Computed values

crystal & space group & case & method & remark & result & experiment \\
\hline
Ta-Nb-Mo-W compound TaNb$_2$MoW$_{12}$ & Fmmm & at 16 gigapascals & r2SCAN+SOC & - & density of states within about 0.4 eV of the Fermi level 0.377 states/eV per atom & - \\
barium cobalt osmium oxide (Ba$_2$CoOsO$_6$) & P4/mmm & P4/mmm ordering, 67% unlike pairs & PBEsol & - & density of states within about 0.4 eV of the Fermi level 0.615 states/eV per atom; spin polarisation near the Fermi level -7.98 %; largest spin moment on one atom 2.380 μB; energy relative to the Fm-3m order 27.96 meV/atom & - \\
magnesium nickel oxide (MgNiO$_2$) & P4/mmm & - & WC & - & density of states within about 0.4 eV of the Fermi level 0.437 states/eV per atom; spin polarisation near the Fermi level -26.99 %; largest spin moment on one atom 1.121 μB & - \\
VCrMo2C2N2 & P-3m1 & - & PBEsol & - & density of states within about 0.4 eV of the Fermi level 0.393 states/eV per atom & - \\
Cr-Pt-Cu compound CrPt$_6$Cu & P4/mmm & P4/mmm ordering, 33% unlike pairs & r²SCAN & - & density of states within about 0.4 eV of the Fermi level 0.970 states/eV per atom; spin polarisation near the Fermi level 22.13 %; largest spin moment on one atom 2.677 μB & - \\
Ag12CuAu & Cmmm & +1% uniaxial strain along [100] & r²SCAN & - & density of states within about 0.4 eV of the Fermi level 0.252 states/eV per atom & - \\
vanadium sulfide (VS) & Cmcm & - & r²SCAN & - & density of states within about 0.4 eV of the Fermi level 0.756 states/eV per atom & - \\
ZrW$_3$S$_5$Te$_3$ & P3m1 & - & HSE06+D3(BJ) & - & density of states within about 0.4 eV of the Fermi level 0.228 states/eV per atom & - \\
Mg2FeO4 & Cmmm & spins up-up-down & PBEsol & - & density of states within about 0.4 eV of the Fermi level 0.468 states/eV per atom; spin polarisation near the Fermi level -32.61 %; largest spin moment on one atom 1.753 μB & - \\
SnHg5Se3TeS2 & Cm & - & r²SCAN & - & density of states within about 0.4 eV of the Fermi level 0.235 states/eV per atom & - \\
lanthanum iridium bismuth oxide (LaIrBiO$_6$) & P-31c & constrained to the LaIrSbO$_6$ lattice & r²SCAN & - & density of states within about 0.4 eV of the Fermi level 0.330 states/eV per atom; spin polarisation near the Fermi level -65.54 %; largest spin moment on one atom 0.672 μB & - \\
Pd$_7$GeSi$_6$ & P4/mmm & - & vdW-DF2 & - & density of states within about 0.4 eV of the Fermi level 0.379 states/eV per atom & - \\
tantalum tin telluride (Ta$_2$Sn$_3$Te$_{10}$) & P-3m1 & (0001) biaxial strain, ε = +2% & HSE06+D3(BJ) & - & density of states within about 0.4 eV of the Fermi level 0.341 states/eV per atom & - \\
Co-Ga-Al compound Co$_6$GaAl$_5$ & Cmmm & - & vdW-DF3-opt1 & - & density of states within about 0.4 eV of the Fermi level 0.520 states/eV per atom & - \\
manganese mercury selenide (MnHg$_3$Se$_4$) & P-43m & ferromagnetic configuration & WC & - & density of states within about 0.4 eV of the Fermi level 0.072 states/eV per atom; spin polarisation near the Fermi level 77.33 %; largest spin moment on one atom 4.348 μB & - \\
uranium cobalt silicide (U$_2$Co$_3$Si) & P6$_3$/mmc & - & PBEsol & - & density of states within about 0.4 eV of the Fermi level 1.571 states/eV per atom; spin polarisation near the Fermi level 3.10 %; largest spin moment on one atom 0.111 μB & - \\
Ca-Mg-Zn-Cu compound CaMg$_5$ZnCu & C2 & - & BEEF-vdW & - & density of states within about 0.4 eV of the Fermi level 0.461 states/eV per atom & - \\
IrNi3Ge2 & P3m1 & - & optPBE-vdW & - & density of states within about 0.4 eV of the Fermi level 0.601 states/eV per atom & - \\
LuVO$_3$ perovskite & - & - & PBEsol & - & density of states within about 0.4 eV of the Fermi level 0.477 states/eV per atom; spin polarisation near the Fermi level 98.47 %; largest spin moment on one atom 1.780 μB & ordered moment = 1.18 μB (distorted perovskite, for V, 4.2 K, neutron diffraction) \\
AlB$_5$N$_3$As$_3$ & Amm2 & - & GFN1-xTB (tight binding) & doubtful: it relaxed to a cell whose proportions differ from the given one's by over 8% & density of states within about 0.4 eV of the Fermi level 0.288 states/eV per atom & - \\
Hf-Co-In compound Hf$_2$CoIn & P4/mmm & ferromagnetic configuration & LDA & - & density of states within about 0.4 eV of the Fermi level 1.014 states/eV per atom; spin polarisation near the Fermi level -0.78 %; largest spin moment on one atom 0.522 μB & - \\
Mn-Co-Tl compound MnCo$_5$Tl$_6$ & Cmmm & - & r²SCAN & - & density of states within about 0.4 eV of the Fermi level 0.600 states/eV per atom; spin polarisation near the Fermi level -45.37 %; largest spin moment on one atom 4.107 μB & - \\
niobium selenide (NbSe$_2$) & P6$_3$/mmc & - & v2-sregTM & - & density of states within about 0.4 eV of the Fermi level 0.617 states/eV per atom & - \\
L12 CrPd$_3$ & Pm-3m & - & r2SCAN+rVV10 & - & density of states within about 0.4 eV of the Fermi level 1.081 states/eV per atom; largest spin moment on one atom 3.534 μB & - \\
Fe-Co-In compound Fe$_5$Co$_6$In & Immm & (001) biaxial strain, ε = +0.8% & BEEF-vdW & - & density of states within about 0.4 eV of the Fermi level 0.779 states/eV per atom; spin polarisation near the Fermi level -59.02 %; largest spin moment on one atom 2.793 μB & - \\
In8Ge3 & C2/m & - & BEEF-vdW & doubtful & density of states within about 0.4 eV of the Fermi level 0.428 states/eV per atom & - \\
Fe3MnNi12 & P4/mmm & - & r2SCAN+rVV10 & - & density of states within about 0.4 eV of the Fermi level 0.549 states/eV per atom; spin polarisation near the Fermi level -45.56 %; largest spin moment on one atom 3.633 μB & - \\
Zr-Ta-V compound ZrTaV$_4$ & I2$_1$2$_1$2$_1$ & - & MS-B86bl & - & density of states within about 0.4 eV of the Fermi level 1.425 states/eV per atom & - \\
calcium palladium oxide (CaPd$_4$O$_8$) & R-3m & (0001) biaxial strain, ε = -1.5% & r2SCAN+rVV10 & doubtful: the average over energy may be far from the value at the Fermi level itself, and can even change the other way & density of states within about 0.4 eV of the Fermi level 0.774 states/eV per atom & - \\
Y$_6$O$_3$N$_2$ & C2/m & constrained to the Sc$_6$O$_3$N$_2$ lattice & HSE06 & - & density of states within about 0.4 eV of the Fermi level 0.235 states/eV per atom & - \\
V-Mn-Pd compound VMn$_3$Pd$_{12}$ & P4/mmm & - & PBEsol & - & density of states within about 0.4 eV of the Fermi level 0.930 states/eV per atom; spin polarisation near the Fermi level 12.71 %; largest spin moment on one atom 3.852 μB & - \\
Ir-Co-Ni compound IrCo$_3$Ni & Imm2 & +2% equibiaxial strain in (010), other strain components zero & PBEsol & - & density of states within about 0.4 eV of the Fermi level 1.359 states/eV per atom; largest spin moment on one atom 1.674 μB; energy relative to the unstrained cell 14.79 meV/atom; mean in-plane stress, positive in tension 10.28 GPa & - \\